- Na2TiCl4(011) (#55), terminated by NaCl over Cl: r2SCAN+U occupied surface-state energy relative to the VBM 0.32 eV, energy separation of unfilled surface states below the conduction-band bottom 0.16 eV, mean of the two principal surface stresses (tension positive) -0.1 N/m
- Ba3Al2P4 (Pnma), (101) surface, ending in 2 Ba over Ba: r2SCAN+rVV10 occupied surface-state energy relative to the VBM 0.23 eV, mean of the two principal surface stresses (tension positive) 0.7 N/m
- Y2CuFeO6 (P21/c), (11-3) surface, ending in O over 3 O: r2SCAN+U occupied surface-state energy relative to the VBM 0.32 eV, energy separation of unfilled surface states below the conduction-band bottom 0.23 eV, mean of the two principal surface stresses (tension positive) 1.5 N/m
- BaUTiO6(100) (#14), terminated by Ba over O: r2SCAN meta-GGA occupied surface-state energy relative to the VBM 0.30 eV, mean of the two principal surface stresses (tension positive) 1.0 N/m